Simulation summary

an O vacancy with added 2 H near the interface of amorphous Al2O3 on amorphous InGa3Zn2O8 (0.8 Å into the amorphous InGa3Zn2O8 from interface 2) was studied in TASK (remark: one site in one model; the glass itself may hold the carrier; the passivant doesn't stay bonded at the defect; an unsure charge correction; the same calculation in HSE06 missed its lab check), where its (+4/+2) charge transition level above the a-InGa₃Zn₂O₈ VBM equals 2.06 eV.

Within HISS, oxygen vacancy near the a-HfO₂/a-InGa₃Zn₂O₈ interface (site with 2 Ga and 1 In neighbors in amorphous InGa₃Zn₂O₈, 5.0 Å away from interface 2) (remark: one site in one model; a metastable level in HSE06; includes a wider rearrangement of the stack; the same calculation in HSE06 missed its lab check) is found to have a (+1/0) charge transition level above the a-InGa₃Zn₂O₈ VBM of 2.55 eV.